Simulation summary

| compound | symmetry | functional | polycrystalline longitudinal sound velocity [km/s] | shear sound speed (polycrystalline) [km/s] | elastic Debye temperature θ<sub>D</sub> [K] |
|---|---|---|---|---|---|
| Ba<sub>2</sub>CdSeO<sub>6</sub> | #225 | BEEF-vdW | 5.305 | 2.958 | 403.5 |